We ran r2SCAN on Sc₈CoGa₃ (space group #186) and found that its magnetic moment is 0.0 Bohr magnetons per atom.